Computed values

rev-vdW-DF2 predicts that cyclo[CH(SiCl2)CHCHCHCH] adsorbed on Sc/Si-terminated ScSi(010) (axes c < a < b) (remark: the program warned about an electronic state) has a shortest Cl-Sc distance (adsorbate Cl, surface Sc) of 2.57 Å, a shortest Si-Sc distance (adsorbate Si, surface Sc) of 2.74 Å, a shortest C-Sc distance (adsorbate C, surface Sc) of 2.63 Å, a largest Cl-Si bond length inside the adsorbate of 2.30 Å, a Si-C bond length of the adsorbed species of 1.96 Å and a longest carbon-carbon bond length in the adsorbate of 1.49 Å.